{"formula": "Al2O3 glass", "case": "reaction Al-O + H2 → Al-H + H-O of one molecule with one Al-O bond, breaking one 1.72 Å bond, chosen for its low saddle-point energy, between an attacked Al with 4 O ligands and a leaving O linking 3 Al at 127° and 148° to the bond", "xc": "r2SCAN+rVV10", "remark": "a learned potential made the glass; the attacked bond doesn't fully break; a higher saddle may lie on the way", "computed gap of the cell at Γ (at the transition state) [eV]": 4.11}
{"formula": "freestanding ZrO2 thin film with (111) surfaces and 5 cation layers derived from the cubic P-43m structure", "case": "4 H2O(ads) per side per cell, cell area 45 Å²", "xc": "PBEsol on r2SCAN+rVV10 geometries", "remark": "the same calculation in r2SCAN+rVV10 missed its lab check; the film left that phase as it relaxed, and what it became depends on the search; the bare film was held to its symmetry", "energy change from the bare film (per H2O taken up, negative if favorable) [eV]": -1.097}
{"formula": "amorphous ternary oxide containing indium and gallium in a mole ratio of 1 to 5", "case": "O atom (bonded to 1 In and 2 Ga; 2.61 Å from the defect) at an O vacancy (charge 0; the missing O was bonded to 3 Ga; nearest metals Ga at 1.5 Å, Ga at 1.8 Å, Ga at 2.1 Å, Ga at 3.2 Å and Ga at 3.5 Å)", "xc": "DFT (r2SCAN)", "remark": "not checked against measurements; a learned potential made the glass; with the core hole its sign may differ", "initial-state O 1s binding-energy shift (relative to its element's mean in the defect-free film) [eV]": -0.15, "initial-state O 1s binding-energy shift (relative to the same atom without the defect) [eV]": 0.10}
{"formula": "amorphous SiO2 film surface with an areal OH density of 4.1/nm²", "case": "HfCl4 adsorbed on a full inhibitor layer of 1,2,4-triazole (bound by triazole + OH* → C2H2N3* + H2O; 3.4 per nm²), less one molecule per cell,, supercell area of 1.45 nm²", "xc": "transition-state theory on optB88-vdW//r2SCAN+rVV10", "remark": "not checked against measurements; one patch of a glass that a learned potential made; the slab has a lower form; with estimated vibrations", "Arrhenius activation energy of molecular desorption (250 °C) [eV]": 1.63, "log10 of the rate constant of molecular desorption in s⁻¹ (150 °C)": -0.8, "log10 of the rate constant of molecular desorption in s⁻¹ (250 °C)": 2.9, "log10 of the rate constant of molecular desorption in s⁻¹ (350 °C)": 5.4}
{"formula": "amorphous InGaZnO_x (In/Ga/Zn molar ratio 5/1/6)", "case": "O atom (bonded to 2 In and 2 Zn; 3.50 Å from the defect) at an O vacancy (charge +2; the missing O was bonded to 1 In and 3 Zn; nearest metals Zn at 1.8 Å, Zn at 2.4 Å, Zn at 2.5 Å, Zn at 2.9 Å and In at 3.2 Å)", "xc": "DFT (r2SCAN)", "remark": "not checked against measurements; a learned potential made the glass; without the cell's charged background, about 0.2 eV higher per unit of positive charge; with the core hole its sign may differ", "initial-state O 1s binding-energy shift (relative to its element's mean in the defect-free film) [eV]": -0.28, "initial-state O 1s binding-energy shift (relative to the same atom without the defect) [eV]": -0.14}
{"formula": "gas-phase dissociative ionization e⁻ + Sb(SiMe3) → Sb + SiMe3⁺ + 2 e⁻", "xc": "r2SCAN-D4//ωB97X-D3(BJ)", "remark": "not checked against measurements", "thermochemical threshold energy at 0 K [eV]": 8.55}
{"formula": "polar orthorhombic (Pca21) ZrO2 with La on 3.12% of the cation sites and F on 1.56% of the anion sites", "case": "stress-free, one quasi-random Zr31LaO63F cell", "xc": "hybrid DFT (HSE06)", "remark": "not checked against measurements", "lattice constant a [Å]": 5.287, "lattice constant b [Å]": 5.078, "lattice constant c [Å]": 5.107}
{"formula": "the reaction SiH2Br2* → SiH2Br* + Br* on Si-terminated Mo3Si(110)", "xc": "optB88-vdW//rev-vdW-DF2", "remark": "the same calculation in rev-vdW-DF2 missed its lab check; it probably has a faster way to split", "activation barrier from the adsorbed reactant [eV]": 0.24, "energy of the transition state relative to the gas-phase reactant [eV]": -1.32}
{"formula": "reaction between surface-bound SiI and H that leaves HI and Si adsorbed on an IrSi(011) surface terminated by silicon (Miller indices for b < a < c)", "xc": "harmonic transition-state theory on rev-vdW-DF2", "remark": "this method missed its lab check on barriers; no saddle, and the path may rise further", "log10 of the backward rate constant in s⁻¹ (300 °C, per site at unit coverages)": 12.8}
{"formula": "the gas-phase dissociative ionization e⁻ + SiCl3(StBu) → SiCl2(StBu) + Cl⁺ + 2 e⁻", "xc": "B2GP-PLYP-D3(BJ)//ωB97X-D3(BJ)", "remark": "not checked against measurements", "thermochemical threshold energy at 0 K [eV]": 17.42}
{"formula": "gas-phase reaction CHCCCH → CHCCC + H", "xc": "ωB97M(2)//PBE0-D3(BJ)", "reaction enthalpy at 298 K [kJ/mol]": 559.4}
{"formula": "wurtzite GaN with Sc on 33.3% of the cation sites", "case": "(0001) film at -3% biaxial strain, one quasi-random Ga32Sc16N48 cell", "xc": "r2SCAN+rVV10", "density [g/cm³]": 5.287, "effective polar phonon frequency (perpendicular to c) [cm-1]": 566, "effective polar phonon frequency (along c) [cm-1]": 522}